Computed values

compound, functional, remark, result
Pnma SrRuO3(100) on top of F-43m SiC(110), r2SCAN+rVV10, this method failed a lab check: work of separation, separation work 3.98 J m-2
Ibam Ba2ZnAs2(010) covered by Fm-3m NaCl(110), r2SCAN+rVV10 with HSE06 band edges, -, valence band discontinuity ΔE_v (positive if higher in NaCl) -4.48 eV; conduction band discontinuity ΔE_c (positive if higher in NaCl) 1.09 eV
Pnma LaYO3(100) on top of Pm-3m RuAl(110), r2SCAN+rVV10, an idealized interface; this method failed its lab check, frozen-ion inverse interfacial capacitance -1.3 m²/F; frozen-ion interfacial contribution to the equivalent oxide thickness -0.4 angstrom
Fd-3m HfMo2(111) on top of Pnma BaSi2O5(100), r2SCAN+rVV10, this method failed a lab check: work of separation, separation work 1.25 J m-2